Calculated properties

When a Zn atom (bonded to 4 O at 1.89 to 2.06 Å) in a-InGaZnO₄ (cooling rate 3 K/ps) (pristine, quenched model 7) is calculated with HSE06 on r2SCAN geometries (remark: such values missed their lab check; a learned potential made the glass; the sign means little, as η is near 1), the electric quadrupole interaction constant C_Q(⁶⁷Zn) is -22.5 MHz. We ran rev-vdW-DF2//r2SCAN+rVV10 on OH adsorbed on amorphous SiO2 with 4.1 Si-CH3 per nm² (coverage 0.69 per nm², reacted: its O on 1 Si, CH3 came loose from the slab, and in the surface 1 Si-C bond opened) (remark: not checked against measurements; one small patch, and a learned potential made the glass; other products may be lower) and found that its adsorption energy of the reacted state relative to the gas-phase molecule (negative if exothermic) is -2.48 eV.